Computed values

PBEsol+DMFT at 600 K predicts that MnGa2Se4 in I-4 has a magnetic-ion contribution to the states at the poorer edge of that gap of 0.0 %.

PBEsol+DMFT at 600 K predicts that LiNiO₂ in I4₁/a (double counting: following, kelvin: 600) has a magnetic-ion contribution to the states at the poorer edge of that gap of 0.0 %.